Computed values

According to DFT-LDA, cubic perovskite KCdF3 (under 3 GPa pressure) has a mean electron mass of 0.44 m_e.

At the AM05 level, monoclinic GaAlO3 (C2/m, monoclinic) (-2% equibiaxial strain in (001)) shows a mean electron mass of 0.32 m_e.